Calculated properties

With r²SCAN, we obtain for orthorhombic Ac3C4 (Cmmm, #65) a mass per unit volume of 8.52 g/cm³, an energy relative to competing phases of 227 meV/atom, an E_coh per atom of 5.86 eV per atom and a N(EF) of 0.38 per eV per atom.

With r²SCAN, we obtain for hexagonal Dy2Fe12As7 (P-6, #174) a mass per unit volume of 8.10 g/cm³, an energy relative to competing phases of 93 meV/atom and a N(EF) of 0.53 per eV per atom.

With r²SCAN, we obtain for orthorhombic Ta3W2B (Cmcm, #63) a mass per unit volume of 17.01 g/cm³, an energy relative to competing phases of 31 meV/atom, an E_coh per atom of 8.01 eV per atom and a N(EF) of 0.52 per eV per atom.

Calculations on beta-Sr2SiO4 with r²SCAN yield a mass per unit volume of 4.54 g/cm³, an energy relative to competing phases of -59 meV/atom and an E_coh per atom of 6.08 eV per atom. Experiment gives Sr2SiO4 (phase not stated) a density of 4.5 g/cm³.

Calculations on rhombohedral PbGeTe2 (R3m, #160) with r2SCAN+rVV10 yield a mass per unit volume of 7.29 g/cm³, an energy relative to competing phases of 47 meV/atom and an E_coh per atom of 3.27 eV per atom.

Calculations on tetragonal Cs2Cl (P4/nmm, #129) with vdW-DF3-opt2 yield a mass per unit volume of 2.81 g/cm³, an energy relative to competing phases of 52 meV/atom and a N(EF) of 0.39 per eV per atom.

With r2SCAN+rVV10, we obtain for trigonal AlSi8C8N (P3m1, #156) a mass per unit volume of 3.23 g/cm³ and an E_coh per atom of 6.50 eV per atom.

Calculations on Ca2Pt6B (Fm-3m) with r²SCAN yield a mass per unit volume of 14.61 g/cm³, an E_coh per atom of 5.75 eV per atom and a N(EF) of 0.45 per eV per atom.